Computed values

The initial uptake of tetrakis(dimethylamido)hafnium after the inhibitor (dimethylamino)trimethylsilane (100 Pa; a layer with a one-molecule gap in each cell wherever it stays) on bare W(110) versus amorphous Si3N4 with 4.3 F and 4.3 NH per nm² (precursor supplied at 10 Pa) was studied in transition-state theory on rev-vdW-DF2//r2SCAN+rVV10 (no better than guessing on published processes) (remark: this method missed its lab check on sticking probabilities; first steps on ideal surfaces, not a film's selectivity; one patch of a glass that a learned potential made; the limits are for a further step that takes 1 s or no time; the slab has a lower form; this approach missed its lab check on selectivity; uptake on W(110) may be too high), where its lower limit of log10 of the uptake rate on W(110) over that on fluorinated Si3N4 (150 °C) equals 1.5, its lower limit of log10 of the uptake rate on W(110) over that on fluorinated Si3N4 (250 °C) equals 3.0, its lower limit of log10 of the uptake rate on W(110) over that on fluorinated Si3N4 (350 °C) equals 4.0, its upper limit of log10 of the uptake rate on W(110) over that on fluorinated Si3N4 (150 °C) equals 3.1, its upper limit of log10 of the uptake rate on W(110) over that on fluorinated Si3N4 (250 °C) equals 4.4 and its upper limit of log10 of the uptake rate on W(110) over that on fluorinated Si3N4 (350 °C) equals 5.3.